Computed values

KAg2Be2F7 (R32); r2SCAN meta-GGA; average Bader charge of K: 0.92 e; average Bader charge of Ag: 0.77 e; average Bader charge of Be: 1.78 e; average Bader charge of F: -0.86 e
Mg5CoO6 (C2/m); r2SCAN+U shifted to the HSE06 gap; refractive index in the long-wavelength limit: 1.75; ε_∞: 3.06; optical constant n at 589 nm: 1.77; long-wavelength birefringence: 0.003; birefringence at 589 nm: 0.003; V_d: 56
Tl5I3Br2 (C2/m); r2SCAN shifted to the HSE06 gap + spin-orbit coupling; calculated onset–gap separation (E_onset − E_gap): 0.10 eV; energy at which direct absorption first reaches 10 per micrometre: 3.01 eV; linear absorption coefficient (direct transitions, 589 nm): 0.00 per μm; η_max of an ideal 0.5 μm thick solar cell (direct transitions only): 15.4 %
Sc2Co5P3 (Cmc2_1); r2SCAN meta-GGA; formation energy: -0.76 eV per atom